Calculated properties

Task: estimate the HSE06 result for MoNbHf2C4 (space group No. 160).
Answer: electronic DOS in a window of about ±0.2 eV centered on the Fermi energy 0.231 states/eV per atom

Task: estimate the BEEF-vdW result for gold replacing platinum in Ga3PtZr4 (space group No. 25) (site fraction 1/4).
Answer: electronic DOS in a window of about ±0.4 eV centered on the Fermi energy 0.785 states/eV per atom

Task: estimate the GAM result for TlHgCsCl6 (space group No. 149) (remark: doubtful: it includes the strain energy of another functional's geometry).
Answer: ΔH_f -0.97 eV/atom

Q: What does r²SCAN give for a (110)-cut slab of ZnPd2Sc3 (~9 Å thick)?
A: The calculated bandgap is 0.00 eV.

Q: What does BEEF-vdW give for the (10-10) surface of Sc6ZnBi2 (space group P-62m) (6.7 Å film)?
A: The electronic DOS in a window of about ±0.2 eV centered on the Fermi energy is 1.557 states/eV per atom.

Q: What does PET-OMat-S (machine-learned potential) give for a neutral Sn-on-Au antisite (site 2 of 3) in Au5Cu3Sn8 (space group P-3m1) (48-atom cell, from the pure elements)?
A: The energy of formation is 1.14 eV.

Task: estimate the r²SCAN result for the CdMgSSe(100) surface (space group No. 31) (8.3 Å thin film).
Answer: IP 6.39 eV

Task: estimate the r²SCAN result for a neutral Cu interstitial in BaCuSnSb (space group P21/m) (32-atom cell).
Answer: electronic DOS in a window of about ±0.4 eV centered on the Fermi energy 0.362 states/eV per atom